With ωB97X-D3(BJ), we obtain for gaseous IrF(CO)3⁻ (doublet, anion of: tricarbonylfluoroiridium) a largest C-Ir-F angle of 180 degrees.

Calculations on gaseous IrF(CO)3 (name: tricarbonylfluoroiridium) with ωB97X-D3(BJ) yield a largest C-Ir-F angle of 180 degrees.